otherwise H-covered Si(001)-2×1, reaction Ge2H5* + H* → GeH2* + GeH4(g) (elimination from an adsorbed fragment; the group's GeH3 leaves with the other site's H, and its Ge atom bonds to that site) at the two atoms of one dimer (Si-Ge2H5 and Si-H), 2.36 nm² cell / HSE06-D3(BJ)//r2SCAN+rVV10 (remark: its k-points omit Γ, so the gap may be too wide) / computed band gap of the thin slab before the reaction step (surface states included): 2.40 eV / highest occupied level of the slab relative to the vacuum level before the reaction: -5.61 eV / energy of the slab's lowest unoccupied state relative to the vacuum level before reaction: -3.21 eV